Within mBJ, CaO₃Zr (Pm-3m, cubic) (keeping the CaGeO₃ lattice) is found to have a calculated lowest direct bandgap of 4.201 eV.
Ba₂RhRuSi₂ (P-4m2, tetragonal) was studied in PBEsol, where its DOS near EF (about ±0.2 eV) equals 0.672 states/eV per atom, its GH equals 20.34 GPa, its Young's modulus (Voigt–Reuss–Hill average) equals 48.51 GPa, its elastic modulus C11 equals 123.9 GPa, its elastic modulus C12 equals 44.73 GPa and its elastic modulus C13 equals 10.64 GPa.
Within OFR2, K2SO3 (P-3m1) is found to have a ΔHf of -1.75 eV per atom. Experimentally, K2SO3 (P-3m1) has a formation enthalpy of -267.7 kcal/mol, or -1.935 eV/atom (291 K).
Within PET-MAD-S 1.6 (machine-learned potential), CSn₇ (P-43m, cubic) is found to have an average volume per atom of 29.5 Å³/atom.
Within HSE06, PbHg2S3 (Cc) (on the lattice of CdHg2S3) (remark: doubtful: a control may not isolate what it is meant to, or may not be quite as described) is found to have a calculated E_gap of 2.10 eV.
Ba₂IrO₆Zn (Fm-3m, cubic) (biaxially strained by +1% in the (001) plane) was studied in PBEsol+SOC (remark: not the ground state), where its magnetization M equals 0.17 μB per atom.
Within PET-OMat-S (machine-learned potential), CoSi₂ (I4/mcm, tetragonal) is found to have a frequency of the lowest Γ-point optical mode (negative values denote imaginary frequencies) of 180.2 cm⁻¹.
BrI₃O₄Sc₄ (Cm, monoclinic) was studied in MACE-MPA-0+D3(BJ) (machine-learned potential) (remark: doubtful: the cell and its end members may not have kept one structure), where its mixing energy relative to ScOI and ScOBr in the C2/m structure equals -7.702 meV/atom.
Within PBEsol, CsScTe2 (C2/c) is found to have an electron effective mass m* of 1.66 mₑ.
Within HSEsol, Ba2IrO3 (Immm) is found to have a DOS near EF (about ±0.2 eV) of 0.218 states/eV per atom.
KNaMg2As2 (P4mm) was studied in r2SCAN, where its unit-cell parameter a equals 4.474 Å, its unit-cell parameter c equals 7.485 Å, its theoretical density equals 2.887 g cm⁻³ and its average distance from each atom to its closest neighbor equals 2.895 Å.
Ni₅Pt (P-6m2, hexagonal) (biaxially strained by -0.75% in the (0001) plane) was studied in MS-B86bl, where its magnetization M equals 0.65 μB per atom.
LaCoH6 (R-3m) (-1.5% biaxial strain in the (0001) plane, other dimensions held) was studied in LDA, where its frequency of the lowest Γ-point optical mode (negative values denote imaginary frequencies) equals 117.8 cm⁻¹, its average high-frequency dielectric constant equals 8.964, its isotropically averaged refractive index n(λ → ∞) equals 2.994 and its refractive index difference ne − no equals 0.028.
BaGaLiPd (R3m, rhombohedral) was studied in PBEsol, where its frequency of the lowest Γ-point optical mode (negative values denote imaginary frequencies) equals 45.57 cm⁻¹.
TiIrAg2 (P4/mmm) was studied in PBEsol, where its elastic modulus C12 equals 206.2 GPa, its elastic modulus C13 equals 136.3 GPa, its elastic modulus C33 equals 210.5 GPa, its elastic modulus C44 equals 60.08 GPa, its maximum site-projected spin moment equals 0.457 μ_B and its Drude ħω_p (rms average over x, y and z) equals 3.859 eV.
PbGeSi4 (P3m1) was studied in r2SCAN, where its frequency of the lowest Γ-point optical mode (negative values denote imaginary frequencies) equals 50.02 cm⁻¹, its mean κ_lat (T = 300 K) equals 33.13 W/(m·K), its lattice thermal conductivity κ⊥ (normal to c) at 300 K equals 41.08 W/(m·K), its κL,c(300 K) equals 17.23 W/(m·K) and its isotopically pure lattice thermal conductivity κ_pure at 300 K, averaged over x, y and z equals 36.05 W/(m·K).
Within PBEsol, Ag₂CdTe₄V (I-42m, tetragonal) (-0.5% [001] uniaxial strain) (remark: without LO-TO splitting) is found to have a maximum zone-center phonon frequency (no LO-TO splitting) of 274 cm⁻¹.
Within HSE06, SnTeTl₂ (I-42d, tetragonal) is found to have a ΔHf of 0.00 eV per atom.
As₂In₃N (P3m1, trigonal) (+2% biaxial strain in (10-10), no Poisson relaxation) was studied in PET-MAD-S 1.6 (machine-learned potential), where its frequency of the lowest Γ-point optical mode (negative values denote imaginary frequencies) equals 40.30 cm⁻¹.
PSSbSe₂ (Cm, monoclinic) was studied in r²SCAN+D3(BJ), where its calculated E_gap equals 0.36 eV.
Cu₂S₃Si (Cmc2₁, orthorhombic) (+2% [100] uniaxial strain) was studied in PBEsol (remark: without LO-TO splitting), where its maximum zone-center phonon frequency (no LO-TO splitting) equals 534 cm⁻¹.
L10 CrPt was studied in r2SCAN, where its magnetization M equals 0.00 μB per atom.
Within SOGGA, MoSi2-type AlAu₂ (I4/mmm, tetragonal) (biaxially strained by +0.5% in the (001) plane) is found to have a frequency of the lowest Γ-point optical mode (negative values denote imaginary frequencies) of 97.94 cm⁻¹.
Mn2CuGe (P4/mmm) was studied in PBEsol, where its average volume per atom equals 12.1 Å³/atom.